Simulation summary

Within DFT (LDA), PdS2Br6 (space group P-1) (on the lattice of PdSe2Br6) (remark: doubtful) is found to have an orientationally averaged effective hole mass (harmonic average) of 1.592 mₑ.
hexagonal NaNbS2 (space group P-6m2, hexagonal) was studied in DFT (r2SCAN), where its orientationally averaged effective hole mass (harmonic average) equals 0.645 mₑ.
rhombohedral MgCN2 (space group R-3m, rhombohedral) (-1.5% biaxial strain in the (11-20) plane, other dimensions held) was studied in SCAN+rVV10, where its orientationally averaged effective hole mass (harmonic average) equals 1.193 mₑ.
Within r2SCAN+rVV10, monoclinic Mo3Se2S2Te2 (space group Cm, monoclinic) (at 3 GPa) is found to have an orientationally averaged effective hole mass (harmonic average) of 0.854 mₑ.
Within TASK, Cs2InBiBr6 (space group Fm-3m) is found to have an orientationally averaged effective hole mass (harmonic average) of 0.135 mₑ.
monoclinic C2N2O6Se2 (space group C2/c, monoclinic) (on the lattice of C2N2O6S2) was studied in r2SCAN+D3(BJ) (remark: doubtful), where its orientationally averaged effective hole mass (harmonic average) equals 3.198 mₑ.
tetragonal ordered Mg0.25Cd0.25Zn0.5S (space group I-42m, tetragonal) (+0.75% biaxial strain in the (001) plane) was studied in DFT-PBEsol, where its orientationally averaged effective hole mass (harmonic average) equals 0.427 mₑ, its strain energy equals 0.427 meV per atom and its ⟨σ_∥⟩ (tension positive) equals 0.503 GPa.
RbNbCl6 (space group C2/m) was studied in DFT-PBEsol (remark: doubtful: it relaxed to a cell whose proportions differ from the given one's by over 8%), where its orientationally averaged effective hole mass (harmonic average) equals 1.643 mₑ, its Voigt–Reuss–Hill shear modulus equals 4.75 GPa, its polycrystalline Young's modulus (Hill) equals 12.53 GPa, its Poisson's ratio from the Hill-averaged bulk and shear moduli equals 0.319 and its longitudinal sound speed in the polycrystalline material equals 2.484 km/s.
Within DFT-PBEsol, orthorhombic Na2PtS2 (space group Immm, orthorhombic) (+0.8% uniaxial strain along [010]) is found to have an orientationally averaged effective hole mass (harmonic average) of 1.094 mₑ, a strain energy of 0.197 meV per atom and a uniaxial stress (+ tensile, − compressive) of 0.554 GPa.
Within PBEsol+D3(BJ), trigonal Ca2HgO3 (space group P-3m1, trigonal) (remark: doubtful) is found to have an orientationally averaged effective hole mass (harmonic average) of 0.739 mₑ.
tetragonal CH4N2Se (space group P-421m, tetragonal) was studied in rMGGAC (remark: doubtful), where its orientationally averaged effective hole mass (harmonic average) equals 2.406 mₑ.
orthorhombic SbNO (space group I212121, orthorhombic) (-4.5% uniaxial strain along [001], other dimensions held) was studied in DFT-PBEsol, where its orientationally averaged effective hole mass (harmonic average) equals 2.398 mₑ, its strain energy equals 2.905 meV per atom and its uniaxial stress (+ tensile, − compressive) equals -1.031 GPa.
Within DFT (r2SCAN), triclinic C10H8Cl2CuI2N2 (space group P-1, triclinic) (+1.5% uniaxial strain along [100]) is found to have an orientationally averaged effective hole mass (harmonic average) of 1.982 mₑ and a largest single-site spin moment (m_max) of 0.595 μB.
Within mBJ, ZnLa2PbO6 (space group R-3) (remark: doubtful) is found to have an orientationally averaged effective hole mass (harmonic average) of 1.044 mₑ.
Within DFT (r2SCAN), orthorhombic ordered Sn0.25Ge0.5Si0.25O2 (space group Cmmm, orthorhombic) is found to have an orientationally averaged effective hole mass (harmonic average) of 1.415 mₑ.
Within DFT-PBEsol, orthorhombic BaAgNaSe2 (space group Cmme, orthorhombic) (on the lattice of BaAgCuSe2) is found to have an orientationally averaged effective hole mass (harmonic average) of 0.479 mₑ, a Voigt–Reuss–Hill shear modulus of 24.23 GPa, a polycrystalline Young's modulus (Hill) of 64.57 GPa, a Poisson's ratio from the Hill-averaged bulk and shear moduli of 0.332 and a longitudinal sound speed in the polycrystalline material of 3.978 km/s.